{"compound": "MgSc2Ir", "space_group": "P4/mmm", "method": "PET-OMat-S (machine-learned potential)", "bulk modulus B [GPa]": 60}